Formula  Case  Method  Shortest adsorbate–surface N–Cu distance [Å]  Largest C-N bond length change, adsorbed minus free molecule [Å]  Largest Δd(N-N) on adsorption [Å]  Largest Δd(C-C) on adsorption [Å]
tBuNHNH2 adsorbed on bare Cu(111)  intact molecule, surface coverage 1.14 nm^-2  r²SCAN+rVV10  2.11  0.023  0.017  -0.010